We ran HSE06 hybrid DFT on C10H10Cl2N2Pd in C2/m (remark: doubtful) and found that its harmonic average of the effective mass of holes over crystal directions is 4.313 m0.
When C4Cl3CoO4Ge in R3 (at 1.5 GPa) is calculated with rVV10 (remark: doubtful), the harmonic average of the effective mass of holes over crystal directions is 5.995 m0.
When BeZn4Se5 in I-4 (at the lattice parameters of BeCd4Se5) is calculated with PBEsol+D3(BJ), the harmonic average of the effective mass of holes over crystal directions is 0.229 m0.
We ran r²SCAN-L on orthorhombic perovskite potassium niobium oxide (+4.5% [001]/[100] shear strain) (remark: doubtful) and found that its harmonic average of the effective mass of holes over crystal directions is 1.698 m0.
When lithium ytterbium sulfide in R-3m is calculated with BEEF-vdW (remark: 4f levels left out), the harmonic average of the effective mass of holes over crystal directions is 0.898 m0, the VRH shear modulus G is 32.79 GPa, the Hill Young's modulus EH is 81.75 GPa, the C11 is 123.2 GPa and the C12 is 32.56 GPa.
When Sr2ZrSnO6 in Fm-3m is calculated with r²SCAN+rVV10 (remark: doubtful), the harmonic average of the effective mass of holes over crystal directions is 1.218 m0.
When Mg4SnSiO8 in P3m1 is calculated with GLLB-SC, the harmonic average of the effective mass of holes over crystal directions is 7.721 m0.
We ran r²SCAN+D3(BJ) on HfSn2S6 in C2/m and found that its harmonic average of the effective mass of holes over crystal directions is 0.754 m0.
We ran rSCAN on B5AlN4P2 in R3 (biaxial ε∥ = -0.5%, (0001) plane) and found that its harmonic average of the effective mass of holes over crystal directions is 0.798 m0, its E(ε) − E(0) is 1.014 meV atom⁻¹ and its average of the two in-plane principal stresses (tension taken as positive) is -3.453 GPa.
When MgSc2SnO6 in P-6m2 is calculated with r2SCAN meta-GGA, the harmonic average of the effective mass of holes over crystal directions is 1.461 m0.
We ran rVV10 on C32H22Br2O2 in P-1 (at 2 GPa) (remark: doubtful) and found that its harmonic average of the effective mass of holes over crystal directions is 1.143 m0.
We ran r²SCAN+D3(BJ) on orpiment (diarsenic trisulfide) (biaxial ε∥ = -2%, (010) plane) and found that its harmonic average of the effective mass of holes over crystal directions is 0.922 m0, its E(ε) − E(0) is 5.574 meV atom⁻¹ and its average of the two in-plane principal stresses (tension taken as positive) is -1.880 GPa.